DFT results

When Li3BrICl (Cc) (+1.5% biaxial strain in the (100) plane, other dimensions held) is calculated with GW (G0W0 from r2SCAN), the theoretical smallest direct gap is 6.984 eV.